## TiPt2Se6 (P-3m1), at 4 GPa
r2SCAN+D3(BJ) results
remark: without LO-TO splitting
ω$_{max}$(Γ): 309 cm-1

## PtNi (#166), +1.5% biaxial strain in the (10-10) plane
DFT (r2SCAN) results
wavenumber of the lowest-lying optical phonon at the Brillouin zone centre (negative if imaginary): 123.7 cm-1

## VCsTeSe$_{2}$ (#2)
MACE-MPA-0 (machine-learned potential) results
volume: 35.6 Å3/atom

## Zr2S3Te (P3m1)
DFT-LDA results
DOS near E$_{F}$ (about ±0.2 eV): 0.261 states/eV per atom